DFT results

| Formula | Space group | Case | Theory | Isomer shift (IS) at the Ir site relative to Ir metal [mm/s] |
|---|---|---|---|---|
| Ca<sub>2</sub>IrGa<sub>2</sub> | No. 15 | 193Ir Mössbauer spectroscopy | DFT-r2SCAN | 0.35 |
| CrIr<sub>4</sub>Ga<sub>3</sub> | No. 123 | 193Ir Mössbauer spectroscopy | DFT-r2SCAN | -0.86 |